First-principles data

RPBE//rev-vdW-DF2 gives the reaction Me-amd* + HCOOH* → HMe-amd* + HCOO* on Ru(10-15) (HMe-amd: N,N'-dimethylacetamidine, Me-amd: N,N'-dimethylacetamidinate) an E_a relative to separately adsorbed reactants of 0.50 eV.
r²SCAN+rVV10//rev-vdW-DF2 gives the reaction (MeCp)* + O* → cyclo[C(CH2)CHCHCHCH]* + OH* on Rh(111) (remark: the same calculation in rev-vdW-DF2 missed its lab check; the barrier may be too low, as DFT didn't follow the whole path; the slab's lower magnetic state isn't used) an E_a relative to separately adsorbed reactants of 1.16 eV.